DFT results

At the r2SCAN level, orthorhombic VMo5 in Cmmm shows a density of states within about 0.2 eV of the Fermi energy of 0.501 states/eV per atom, a Voigt–Reuss–Hill shear modulus of 118.2 GPa, an isotropic Young's modulus in the Voigt–Reuss–Hill (VRH) scheme of 308.1 GPa, a Hill-averaged Poisson ratio of 0.304, a polycrystalline P-wave velocity of 6.590 km/s and an isotropic aggregate VS of 3.499 km/s.